First-principles data

| Crystal | Symmetry | System | Functional | Result |
|---|---|---|---|---|
| orthorhombic mercuric oxide | - | -0.8% strain applied along the [010] axis | HSE06+D3(BJ) | calculated minimum direct band gap 2.667 eV; optical transition energy (median) 6.855 eV |
| HfTiZr4Si4 | P4/m, tetragonal | - | r2SCAN+SOC | electronic density of states near the Fermi level (within about 0.2 eV) 0.820 states/eV per atom |